DFT results

[r2SCAN+rVV10] BaAuSe3 (P21/m): Re(ε) at 633 nm = 4.8, imaginary part of the dielectric constant at a wavelength of 633 nm = 3.9
[r²SCAN] Pd3PtCu3 (R-3): ε″ (interband, 0.5 eV) = 105, ε″ (interband, 0.75 eV) = 73, ε″ (interband, 1 eV) = 49, ε″ (interband, 1.25 eV) = 38, ε″ (interband, 1.5 eV) = 29, ε″ (interband, 2 eV) = 18
[r²SCAN] Sc2ZrCo (Pnma): unscreened free-carrier plasma energy ħω_p = 2.04 eV, minimum unscreened ħω_p over polarizations = 1.76 eV, lowest plasmon frequency = 14.59 eV, percentage of solar radiation absorbed by an opaque slab = 44 %, light transmittance τv of a 10 nm layer = 22 %, hyperbolic window width = 0.00 eV
[r2SCAN+U shifted to the HSE06 gap] Ac3Al2TiO9 (C2/m): theoretical absorption onset energy minus bandgap = 0.39 eV, direct optical absorption onset E_onset at 10 μm⁻¹ = 5.94 eV, α_dir(589 nm) = 0.00 per μm, η_max of an ideal 0.5 μm thick solar cell (direct transitions only) = 3.9 %